DFT results

Li2O [Pnma], (010) surface, 6.2 Å film
functional: r2SCAN+rVV10
conduction band minimum below the vacuum level: 1.14 eV

strontium gold arsenide (SrAuAs) [P6$_3$/mmc, hexagonal], (11$\bar{2}$0) slab, 8.9 Å film
functional: r2SCAN
γ$_{surf}$: 0.81 J m-2